Within transition-state theory on optB88-vdW//r2SCAN+rVV10 (no better than guessing on published processes), the initial uptake of bis(ethylbenzene)molybdenum after the inhibitor (dimethylamino)trimethylsilane (100 Pa; a layer with a one-molecule gap in each cell wherever it stays) on bare W(110) versus amorphous Si3N4 with 4.3 NH2 and 4.3 NH per nm² (precursor at 10 Pa) (remark: r2SCAN+rVV10 missed its lab check on sticking probabilities; first steps on ideal surfaces, not a film's selectivity; one patch of a glass that a learned potential made; the slab has a lower form; this approach missed its lab check on selectivity; uptake on Si3N4 is rough; uptake on W(110) may be too high) is found to have a log10 uptake rate on W(110) minus log10 uptake rate on Si₃N₄ at 150 °C of 14.7, a log10 uptake rate on W(110) minus log10 uptake rate on Si₃N₄ at 250 °C of 13.2 and a log10 uptake rate on W(110) minus log10 uptake rate on Si₃N₄ at 350 °C of 12.2.